First-principles data

tetragonal In4Pd4Mg5 in I4/m by SevenNet-0 (machine-learned potential) => formation energy -0.46 eV per atom
tetragonal AlHf2Ge4 in P-4m2 by optB88-vdW (remark: doubtful: it includes the strain energy of another functional's geometry) => formation energy -0.33 eV per atom
cubic Al2Mo3C in P4132 by WC (remark: doubtful: it includes the strain energy of another functional's geometry) => formation energy -0.21 eV per atom
orthorhombic GaAlAuRh2MnTi2 in I212121 by hybrid DFT (HSE06) => formation energy -0.61 eV per atom
hexagonal Al3CrLa3Ge2 in P-62m by DFT (PBEsol) => formation energy -0.55 eV per atom
TiNi2Si2 in I4/mmm by DFT (r2SCAN) => formation energy -0.65 eV per atom
TaNbInC in P-6m2 by hybrid DFT (HSE06) (remark: doubtful: it includes the strain energy of another functional's geometry) => formation energy -0.55 eV per atom
orthorhombic SnSc5ZrMg in Amm2 by DFT (r2SCAN) => formation energy -0.22 eV per atom
triclinic Ga4Ag4Se7S in P1 by hybrid DFT (HSE06) => formation energy -0.58 eV per atom
triclinic SnZrGeSiO8 in P1 by DFT (r2SCAN) (remark: doubtful: it includes the strain energy of another functional's geometry) => formation energy -2.41 eV per atom
rhombohedral SnCuAu2 in R3m by r2SCAN+SOC (remark: doubtful: it includes the strain energy of another functional's geometry) => formation energy 0.00 eV per atom
monoclinic ThCaI6 in C2/m by rVV10 => formation energy -1.73 eV per atom